Calculated properties

V_O–H complex near the a-ZrO<sub>2</sub>/a-Al<sub>2</sub>O<sub>3</sub> interface (z = 5.4 Å into amorphous ZrO<sub>2</sub>, with z = 0 at interface 1) was studied in TASK (remark: one site in one model; a metastable level in HSE06; the passivant doesn't stay bonded at the defect; the same calculation in HSE06 missed its lab check), where its transition level above valence band of amorphous ZrO2 (+2/+1) equals 1.18 eV.